Within GGA-PBE, monoclinic silver copper sulfide AgCuS2 in P2_1/c (+1.2% (001) biaxial strain) is found to have a density of electronic states g(E) within roughly 0.2 eV on either side of the Fermi level of 0.396 states/eV per atom, a strain energy of 1.189 meV/atom and an average of the two in-plane principal stresses (tension taken as positive) of 0.852 GPa.

Within GGA-PBEsol, westerveldite (AsFe) (+0.75% (100) biaxial strain) (remark: doubtful) is found to have a density of electronic states g(E) within roughly 0.2 eV on either side of the Fermi level of 0.372 states/eV per atom.

Within LDA (VWN), monoclinic CuNiS2Se2 in P2/m (+1.5% strain applied along the [001] axis) is found to have a density of electronic states g(E) within roughly 0.2 eV on either side of the Fermi level of 0.541 states/eV per atom.

Sn in Pm-3m was studied in GGA-PBE (remark: doubtful), where its density of electronic states g(E) within roughly 0.2 eV on either side of the Fermi level equals 0.599 states/eV per atom and its Fermi-surface average of v_F equals 13.14 10⁵ m/s.

LiAu in R-3m was studied in GGA-PBE, where its density of electronic states g(E) within roughly 0.2 eV on either side of the Fermi level equals 0.301 states/eV per atom and its Fermi-surface average of v_F equals 9.981 10⁵ m/s.

tetragonal AgAsO2 in P4mm (lattice parameters set to AgSbO2 values) was studied in DFT-LDA (remark: doubtful), where its density of electronic states g(E) within roughly 0.2 eV on either side of the Fermi level equals 0.178 states/eV per atom.

ZrMoN2 in R-3m was studied in GGA-PBEsol, where its density of electronic states g(E) within roughly 0.2 eV on either side of the Fermi level equals 0.538 states/eV per atom and its Fermi-surface average of v_F equals 4.864 10⁵ m/s.

Within r2SCAN meta-GGA, tetragonal intermetallic AgCd in P4/mmm (remark: doubtful: it relaxed to a cell whose proportions differ from the given one's by over 8%) is found to have a density of electronic states g(E) within roughly 0.2 eV on either side of the Fermi level of 0.246 states/eV per atom and a Fermi-surface average of v_F of 15.11 10⁵ m/s.

Within GGA-PBE, trigonal ordered Sn0.75Si0.25 in P3m1 is found to have a density of electronic states g(E) within roughly 0.2 eV on either side of the Fermi level of 0.095 states/eV per atom.

Within GGA-PBEsol, orthorhombic ordered Hf0.5Zr0.5TaSi2 in Pmm2 (+1% (001) biaxial strain) is found to have a density of electronic states g(E) within roughly 0.2 eV on either side of the Fermi level of 0.449 states/eV per atom.

tetragonal intermetallic Ta2Ni in I4/mcm (lattice parameters set to Zr2Ni values) was studied in GGA-PBEsol, where its density of electronic states g(E) within roughly 0.2 eV on either side of the Fermi level equals 1.101 states/eV per atom.

Within GGA-PBEsol, Fe3Co2Pt in P-3m1 (+1.12% shear strain between [11-20] and [0001]) is found to have a density of electronic states g(E) within roughly 0.2 eV on either side of the Fermi level of 1.051 states/eV per atom, a spin polarisation of the electronic states near the Fermi level of -73.22 %, a max. atomic spin moment m_s of 2.741 Bohr magnetons, a strain energy of 0.111 meV/atom and a shear stress σ_s of 0.286 GPa.

trigonal CN4Ti2W3 in P3m1 (-1.5% (0001) biaxial strain) was studied in GGA-PBEsol, where its density of electronic states g(E) within roughly 0.2 eV on either side of the Fermi level equals 0.381 states/eV per atom, its strain energy equals 11.81 meV/atom and its average of the two in-plane principal stresses (tension taken as positive) equals -12.75 GPa.

PtPdSi4 in R-3m was studied in RPBE, where its density of electronic states g(E) within roughly 0.2 eV on either side of the Fermi level equals 0.455 states/eV per atom.

trigonal tantalum niobium carbide TaNbC in P3m1 was studied in GGA-PBE, where its density of electronic states g(E) within roughly 0.2 eV on either side of the Fermi level equals 0.290 states/eV per atom, its Fermi-surface average of v_F equals 3.515 10⁵ m/s, its Hill shear modulus equals 124.7 GPa, its VRH Young's modulus equals 318.8 GPa, its stiffness matrix element C11 equals 440.0 GPa and its stiffness matrix element C12 equals 150.3 GPa.

Within GGA-PBE, trigonal ordered SnS1.5Te0.5 in P3m1 is found to have a density of electronic states g(E) within roughly 0.2 eV on either side of the Fermi level of 0.370 states/eV per atom.